First-principles data

N-terminated B1 TaN(111) in contact with fcc aluminum (111) (listed from the bottom up, matched at 13:16 surface cells, strained by up to 0.4%, each crystal's close-packed rows turned from the last one's by 14°) was studied in DFT (PBEsol) (remark: the same calculation in r2SCAN missed its lab check; an idealized interface; a layer is distorted or partly rebuilt; counted to the lower form of the bare face), where its adhesion energy of aluminum on TaN equals 1.76 J/m^2.
Within r2SCAN+rVV10, a surface In atom (bonded to 5 O, and to Cl of the adsorbate; 1.1 Å below the adsorbate-free surface's top heavy atom; one of 3 alike) beside reacted HfCl4 (split into Cl3Hf (on In and O) and Cl (on In)) on clean bixbyite In2O3(111) surface (coverage 0.56 per nm²) (remark: other products may be lower) is found to have a smallest bond length d(In–O) of 2.09 angstrom, a maximum In–O bond length of 2.27 angstrom and a substrate–adsorbate bond distance d(In–Cl) of 2.61 angstrom.
Within DFT (PBEsol), 1L-HfOI2 in the NbOI2-type phase (in a form with no polar shift, on the polar form's lattice) (remark: not checked against measurements; it has no polar well) is found to have a relative energy (polar phase set to zero) of 0.0 meV per 8-atom cell.
the gas-phase ligand exchange Ti(N(CH3)2)4 + SiH2Cl2 → TiH(N(CH3)2)3 + SiHCl2N(CH3)2 was studied in transition-state theory with Eckart tunneling on r2SCAN-D4//ωB97X-D3(BJ) (remark: not checked against measurements), where its log10(k∞/cm³ molecule⁻¹ s⁻¹) at 100 °C equals -22.0, its log10(k∞/cm³ molecule⁻¹ s⁻¹) at 200 °C equals -20.9, its log10(k∞/cm³ molecule⁻¹ s⁻¹) at 300 °C equals -20.1 and its log10(k∞/cm³ molecule⁻¹ s⁻¹) at 400 °C equals -19.5.
An In atom (with a share of the trapped electrons; neighbours O at 2.10, 2.12, 2.15 and 2.16 Å; nearest metal In at 2.80 Å; 2.28 Å from the defect) at an O vacancy (charge 0; the missing O was bonded to 3 In; nearest metals In at 1.7 Å, In at 2.3 Å, In at 2.5 Å, In at 3.0 Å and In at 3.2 Å) in amorphous indium zinc oxide with an atomic In:Zn ratio of 2:1 was studied in DFT (r2SCAN) (remark: a learned potential made the glass; the structure isn't a minimum in HSE06), where its increase in s-electron count within the atomic sphere relative to the same atom without the defect equals 0.07.
Within DFT (r2SCAN), interstitial B in Si2N2O [Cmc21] (in the lowest form on its migration path) (remark: a rival form or path lies close; not checked against measurements) is found to have a lowest eigenvalue of the elastic dipole tensor in charge state +3, with the Fermi level at the VBM (positive for lattice expansion) of -20.0 eV, an elastic dipole tensor, middle principal component, q = +3, EF at VBM, positive if the defect expands the lattice of -2.4 eV and a largest eigenvalue of the defect force-dipole tensor at charge +3, with the Fermi level at the valence band edge (positive when the defect expands the lattice) of 0.3 eV.
Within HSE06 on r2SCAN geometries, an O atom (bonded to 3 In and 1 Ga; 3.14 Å from the defect) at interstitial H (charge +1; as a hydroxyl; nearest metals In at 2.4 Å, In at 2.4 Å, In at 2.7 Å, Ga at 2.7 Å and Ga at 2.9 Å) in amorphous indium gallium oxide with an atomic In:Ga ratio of 2:1 (remark: such values missed their lab check; a learned potential made the glass) is found to have a ¹⁷O C_Q of -2.02 MHz.
The (B_Al + Sc_Al) complex in 2H-AlN (charge +1, Cs symmetry, local vibrational mode: the highest of 2, mainly a stretch of N-B) was studied in DFT (r2SCAN), where its mode frequency (harmonic) equals 1038 cm⁻¹, its harmonic local-mode frequency with boron-10 substituted for the defect's boron-11 atom equals 1070 cm⁻¹ and its mode wavenumber in the harmonic approximation (one N 1.48 Å from the defect's B labelled as ¹⁵N rather than ¹⁴N) equals 1029 cm⁻¹.
Within HISS, an O vacancy with added N near the interface of orthorhombic HfO2(100) on amorphous SiO2 (0.7 Å into the orthorhombic HfO2 from interface 1) (remark: one site in one model; shallow levels aren't counted; the defect moves or rebonds away from this site; includes a wider rearrangement of the stack; a more oxidized form may be more stable; its depth differs with its charge) is found to have a thermodynamically stable charge state at EF = E_VBM of orthorhombic HfO2 of 5 e and an equilibrium defect charge state for EF at the orthorhombic HfO2 CBM of -1 e.
Within PBEsol at r2SCAN's lattice, interstitial O in cubic Y2O3 [Ia-3] (charge +2, C1 symmetry, local vibrational mode: the highest of 2) (remark: its lab check passed, but had no case like this) is found to have a mode frequency (harmonic) of 853 cm⁻¹.
Al on Hf's site in HfZrO4 [Pc] (net spin 1 μB at charge 0 and 0 μB at charge -1) was studied in r2SCAN + one-dimensional multiphonon theory with HSE06 coupling (remark: the same atoms are lower as another defect; the host also self-traps holes; from an extrapolated curve; near or past the s-wave limit, so it only shows fast capture; such values missed their lab check badly, and real capture can be far faster), where its hole capture cross section by direct multiphonon emission at room temperature for the defect in charge state -1 equals 8.5e-15 cm².
Within ωB97M-V//ωB97X-D3(BJ), dissociative electron ionisation of isolated WCl5(NiPr2) (products: WCl5, rearranged NiPr2⁺, 2 e⁻) (remark: not checked against measurements) is found to have a 0 K thermochemical threshold energy of 6.28 eV.